K2MnF6 (Fm-3m): calculated and measured properties

Density: calculated: r2SCAN meta-GGA 3.07 g/cm³; r2SCAN+U 3.06 g/cm³; DFT (PBE) 2.79 g/cm³; DFT (PBEsol) 3.043 g/cm³ | lab: 2.891 g/cm³ (cubic, K2PtCl6 type, X-ray diffraction)
Lattice constant a: calculated: DFT (PBEsol) 8.139 Å; r2SCAN meta-GGA 8.118 Å | lab: 8.28 Å (cubic, K2PtCl6 type, X-ray diffraction)